DFT results

Task: estimate the r2SCAN+rVV10 result for Tl3Ba in No. 194.
Answer: atomic volume 32.3 Å^3/atom

Task: estimate the r2SCAN+D4 result for hexagonal GST-147 in No. 164.
Answer: effective mass of electrons 0.25 m0

Task: estimate the r2SCAN+rVV10 result for BeLiCsCl4 in No. 82.
Answer: net spin moment 0.00 μ_B/atom

Q: What does HSE06 hybrid DFT give for Li4Br3Cl in I-42m?
A: The calculated bandgap is 6.39 eV.

Q: What does the learned potential PET-MAD, at its own relaxed structure and not DFT's give for Ti2Ir3Cu3 in P4/mmm?
A: The equilibrium volume predicted by a machine-learned interatomic potential is 13.77 Å^3/atom, the MLIP formation energy (MLIP-relaxed structures) is -0.520 eV/atom and the ΔE_MLIP vs. competing phases (all phases MLIP-relaxed) is 63 meV/atom.

Q: What does DFT (PBEsol) give for Hf2SiAs3 in No. 115?
A: The electrical resistivity due to phonon scattering at 300 K along the least resistive direction is 22.48 μΩ·cm, the resistivity anisotropy ρ_max/ρ_min is 4.57, the electron-phonon resistivity at 77 K in the Ziman approximation is 4.46 μΩ·cm, the relative temperature coefficient of the electron-phonon resistivity, d(ln ρ)/dT, at 300 K is 0.37 % per K, the electron momentum relaxation time at 300 K (Drude model) is 10.7 fs and the DFT-PBEsol intraband plasma frequency is 3.87 eV.

Task: estimate the r2SCAN meta-GGA result for CsBr3 (cesium tribromide) in No. 62.
Answer: frequency ω of the phonon with the highest Raman intensity 71 cm-1, differential Raman cross-section per unit volume of the most intense peak above 50 cm⁻¹ 634.7 10⁻⁹ per cm and steradian, total Raman efficiency S_tot for shifts above 50 cm⁻¹ without LO lines 2878.0 10⁻⁹ per cm and steradian, area fraction of the most intense Raman band among all bands above 50 cm⁻¹ (excluding longitudinal modes) 22 % and frequency of the highest optical mode at q = 0 neglecting LO–TO splitting 207 cm-1

Q: What does DD-r2SCANH with spin-orbit coupling give for Cs2GeSe4 in No. 12?
A: The energy by which the lowest direct gap exceeds the band gap with the DD-r2SCANH functional is 0.09 eV.

Task: estimate the derived from perturbation theory for the dielectric response (r2SCAN) result for YSI in No. 59.
Answer: difference between the two highest principal refractive indices 0.093

Q: What does r2SCAN+rVV10 give for Mg5SrSbAs3 in No. 156?
A: The smallest splitting between the lowest and next conduction bands near the conduction band minimum is 0.12 eV and the limited electron density-of-states effective mass is 1.63 m0.

Q: What does r2SCAN, of the electrons alone, at long wavelengths give for Nb2O5 (niobium(V) oxide) in No. 1?
A: The refractive index is 2.145 and the optical birefringence is 0.129.
Experimentally, Nb2O5 (B, C2/c) has a refractive index of 2.64 (at 632.8 nm).

Task: estimate the PBE against the same mixture result for PbHgPd in No. 216 (compare: mixture).
Answer: PBE decomposition energy Ed (compound minus competing-phase mixture) 27 meV/atom

Q: What does HSE06 hybrid DFT give for ZnCaSi2O6 clinopyroxene?
A: The calculated bandgap is 6.22 eV.

Task: estimate the r2SCAN meta-GGA result for TiSnO3Te in R-3.
Answer: formation energy per atom -1.97 eV/atom

Q: What does r2SCAN meta-GGA give for TiCo2Ni in P4/mmm?
A: The calculated bandgap is 0.00 eV.

Q: What does r2SCAN+rVV10 give for Sr4As2O in No. 139?
A: The net spin moment is 0.00 μ_B/atom.

Task: estimate the r2SCAN meta-GGA result for BaHg2P2 in P-3m1.
Answer: atomic volume 25.9 Å^3/atom

Task: estimate the r2SCAN meta-GGA result for TiCa2GeO6 in No. 14.
Answer: static εr 79.2

Q: What does r2SCAN meta-GGA give for Zn4KAsP2 in No. 160?
A: The net spin moment is 0.00 μ_B/atom.

Task: estimate the r2SCAN+rVV10 result for YAlTe in P-3m1.
Answer: atomic volume 29.6 Å^3/atom

Task: estimate the DFT (PBE) result for BeRu2Nb in No. 225.
Answer: density 9.21 g/cc, energy relative to competing phases -59 meV/atom, cohesive energy 6.34 eV/atom and D(EF) 0.74 per eV per atom

Task: estimate the r2SCAN meta-GGA result for melilite-type dicalcium magnesium disilicate.
Answer: electron DOS mass 0.50 m0, electron effective mass in the lightest direction 0.49 m0, m*e along the heaviest axis 0.56 m0, CB to CB+1 separation ΔE at the CBM k-point 1.55 eV, hole DOS mass 7.17 m0 and effective hole mass mh* along the direction of smallest mass 1.62 m0

Task: estimate the DFT (PBEsol) result for ScSiS in P4/nmm.
Answer: net spin moment 0.00 μ_B/atom

Task: estimate the r2SCAN, for the best-conducting or the mean polarisation result for NiLiAs in No. 166.
Answer: lowest plasmon energy for the electric field along the most conductive direction or averaged over directions 16.98 eV